formula; system; functional; remark; result
amorphous SiO2 with 4.1 OH per nm²; "C atom (in C6H18N3Sn; bonded to 3 H and N; one of 6 alike) of the adsorbed product of the step O-H* + Sn(NMe2)4 → O-Sn(NMe2)3* + HNMe2, coverage 0.69 per nm²"; r²SCAN ΔSCF on r²SCAN+rVV10 geometries; "not checked against measurements; one small patch, and a learned potential made the glass; the surface is metastable, as it has a lower form; the product may have lower forms"; "core-level C 1s binding-energy shift (relative to C bonded to 3 H and N in gaseous Sn(NMe2)4) 0.44 eV; initial-state part of the C 1s shift (relative to C bonded to 3 H and N in gaseous Sn(NMe2)4) 0.93 eV; final-state (screening) part of the C 1s shift (relative to C bonded to 3 H and N in gaseous Sn(NMe2)4) -0.49 eV"
monoclinic HfO2(-111) hydroxylated to 2.3 bridged and 2.3 terminal OH groups/nm²; "C atom (in C4H10Ga; bonded to 2 H, C and Ga; one of 2 alike) of the adsorbed product of the step O-H* + GaEt3 → O-GaEt2* + C2H6, θ = 0.76 nm⁻²"; PBEsol ΔSCF on r²SCAN+rVV10 geometries; "not checked against measurements; the product may have lower forms"; core-level C 1s binding-energy shift (relative to C bonded to 2 H, C and Ga in gaseous GaEt3) -0.76 eV